Calculations on Mg5Li2B4N8 (#23) with r²SCAN yield a formation energy per atom of -1.04 eV atom⁻¹. Calculations on Tl2Hg3Ge2Te8 (C2) with r²SCAN+rVV10 yield a formation energy per atom of -0.15 eV atom⁻¹. With rev-vdW-DF2, we obtain for POI3 (C2/m) a formation energy per atom of -0.50 eV atom⁻¹. Calculations on SrLa3FeN4 (strontium lanthanum iron nitride) (#129) with r²SCAN yield a formation energy per atom of -1.19 eV atom⁻¹. With HSEsol, we obtain for Ba2SrWO6 (barium strontium tungsten oxide) (#148) a formation energy per atom of -2.87 eV atom⁻¹. With r²SCAN, we obtain for orthorhombic magnesium tin nitride a formation energy per atom of -0.50 eV atom⁻¹. With r²SCAN, we obtain for NbSi2N4 (#194) a formation energy per atom of -1.15 eV atom⁻¹. Calculations on Si4As2S11 (#5) with r²SCAN yield a formation energy per atom of -0.56 eV atom⁻¹. Calculations on Y3Cm2P4 (#166) with r²SCAN yield a formation energy per atom of -1.57 eV atom⁻¹. With HSEsol, we obtain for CsTlSn2Se6 (cesium thallium tin selenide) (#162) a formation energy per atom of -0.56 eV atom⁻¹. With r²SCAN, we obtain for Li2Pd(CO3)2 (P-1) (no spin) a formation energy per atom of -1.56 eV atom⁻¹. With GGA-PBE, we obtain for intermetallic Ca2LuRh2 (#71) a formation energy per atom of -0.50 eV atom⁻¹.